| Crystal | Symmetry | System | Functional | Remark | Result |
|---|---|---|---|---|---|
| MnP-type zirconium monotelluride | Pnma | (110)-oriented surface, film thickness 6.7 Å | PBEsol | doubtful: the cells may differ in a second way, such as a distortion that only some of them made, so their differences needn't come from the stated change | work function 3.8 eV |
| CaMoO3 | Pnma | indium-on-molybdenum substitution (In(Mo)), sublattice concentration 1/8 | r²SCAN | - | density of states within about 0.4 eV of the Fermi level 0.440 states/eV per atom |